Computed values

crystal, symmetry, case, functional, result
Sc3Ag2Ga4, C2/m, "(001) surface, 21.8 Å film", DFT-PBEsol, workfunction 4.1 eV
Zn3Pd5Sr4, #187, "Au substitutional on Pd (site 2 of 4), 1 in 15", MS1, electronic density of states near the Fermi level (within about 0.4 eV) 0.399 states/eV per atom